1. LaNiBi in F-43m, (100) surface, no spin: r²SCAN γ_surf 0.8 J/m²
2. Ir2Fe6ThBaSb24(10-11) surface in R-3, no spin: r²SCAN γ_surf 0.9 J/m²
3. ordered PtHg0.25Zn0.75(001) surface in P4/mmm, another cut: r²SCAN γ_surf 1.2 J/m²
4. SnCa5GeTe3(001) surface in Amm2: r²SCAN γ_surf 0.3 J/m²
5. Pd2BaAs2(113) surface in P4/mmm: r²SCAN γ_surf 0.7 J/m²
6. Hf7InCsO16(101) surface in P1: r²SCAN γ_surf 1.0 J/m²
7. Hg2Si3S8(110) surface in P-4: r2SCAN+rVV10 γ_surf 0.8 J/m²
8. Cu3CsO2(0001) surface in P-3m1: r²SCAN γ_surf 0.3 J/m²